DFT results

| formula | space group | system | functional | minimum optical phonon frequency ω_min at the Γ point (imaginary modes negative) [cm^-1] |
|---|---|---|---|---|
| La2Zn2AsSbO2 | P4mm | - | GGA-PBEsol | 56.04 |
| hexagonal Li3P | P63/mmc | at 3 GPa | GGA-PBEsol | 131.6 |
| In3GaAsSb3 | R3m | - | r²SCAN | 30.07 |
| InGa6P7 | R3m | at 2 GPa | GGA-PBEsol | 39.29 |